First-principles data

With r2SCAN, we obtain for NaNbS3 (R-3, No. 148) (remark: without LO-TO splitting) a highest phonon wavenumber at q = 0 (without LO–TO splitting) of 414 cm⁻¹. Calculations on BiSbAlS4Cl (Cm, No. 8) with r2SCAN+D3(BJ) yield a density ρ of 4.868 g cm⁻³, an average nearest-neighbour interatomic distance of 2.527 Å, a unit cell dimension a of 12.01 Å, a unit-cell edge length b of 3.717 Å, a c lattice constant of 9.003 Å and a ∠(a, c) of the conventional cell of 117.7 degrees. Calculations on ZnN2F2 (C2/m, No. 12) (at 2 GPa) with SevenNet-l3i5+D3(BJ) (machine-learned potential) (remark: without LO-TO splitting) yield a highest phonon wavenumber at q = 0 (without LO–TO splitting) of 2381 cm⁻¹. With LDA, we obtain for ordered Ba0.5Sr0.5Te (P4/mmm, No. 123) (at 3 GPa) a calculated VBM–CBM gap of 1.34 eV. With HISS, we obtain for ScIrGa2 (Cmcm, No. 63) (at 4.5 GPa) a calculated VBM–CBM gap of 0.00 eV. Calculations on In2AlBAs4 (Amm2, No. 38) ((001)-plane biaxial strain: +2.25%) with r2SCAN+rVV10 yield an E_strained − E_unstrained of 7.405 meV per atom and an average in-plane stress (tensile positive) of 2.249 GPa. Calculations on Ti4CO (P2/m, No. 10) (same cell size and shape as Zr4CO) with HSEsol yield an electronic density of states near the Fermi level (within about 0.2 eV) of 0.608 states/eV per atom. With PET-OMAD-S (machine-learned potential), we obtain for Ag2HgPbSTe3 (Cm, No. 8) a formation energy of -0.04 eV per atom. Calculations on ordered Hg0.25Mg0.75Se (P-43m, No. 215) with PBEsol yield an average volume per atom of 26.8 Å³ per atom. With HSE06, we obtain for ordered Cd0.5Zn0.5S0.25Te0.75 (Pm, No. 6) (same cell size and shape as Hg2Zn2STe3) a calculated minimum direct band gap of 0.881 eV. Calculations on AsGaO2S (P4mm, No. 99) with SevenNet-l3i5+D3(BJ) (machine-learned potential) yield a lowest zone-center optical phonon frequency (negative if imaginary) of -134.3 cm⁻¹. Calculations on MgHgZnS3 (Imm2) with HSE06 yield a calculated VBM–CBM gap of 2.28 eV. Calculations on Ti4Al3 (I4/mmm) with PBEsol yield an average volume per atom of 16.2 Å³ per atom. Calculations on ZrPt2Ge3 (Pm, No. 6) with PBEsol yield an average volume per atom of 18.8 Å³ per atom. Calculations on Pt2CoAl3 (P4/mmm, No. 123) (+1.5% [110] uniaxial strain) with r2SCAN+SOC yield an average volume per atom of 13.4 Å³ per atom. With PBEsol, we obtain for chalcopyrite BeGeN2 ((100)-plane biaxial strain: +0.8%) a lowest zone-center optical phonon frequency (negative if imaginary) of 253.3 cm⁻¹, a mean κ_lat (T = 300 K) of 76.45 W m-1 K-1, a 300 K lattice thermal conductivity (LTC) transverse to the c axis of 72.20 W m-1 K-1, a c-axis lattice thermal conductivity at 300 K of 84.95 W m-1 K-1 and a Tr(κL)/3 at 300 K with zero isotopic mass variance of 93.81 W m-1 K-1.